First-principles data

compound & system & theory & N Bader charge averaged over 3 atoms located 2.2 Å from the center of the defect [e] & Ga Bader charge averaged over 3 atoms located 2.9 Å from the center of the defect [e] & Bader charge on a single Ga atom at 3.0 Å from the defect centre [e] & Ga Bader charge averaged over 3 atoms located 3.2 Å from the center of the defect [e] & Bader charge on a single N atom at 3.2 Å from the defect centre [e] & Ga Bader charge averaged over 2 atoms located 3.6 Å from the center of the defect [e] \\
\hline
gallium(III) nitride & arsenic–beryllium defect pair (As$_{N}$–Be$_{Ga}$), charge -1 & r2SCAN & -1.74 & 1.38 & 1.62 & 1.61 & -1.61 & 1.61 \\